[PBEsol] hexagonal Mg-In-Ga compound Mg6In2Ga (space group P-62m, hexagonal), (10-10) surface, film 6.9 angstroms in thickness: calculated bandgap = 0.00 eV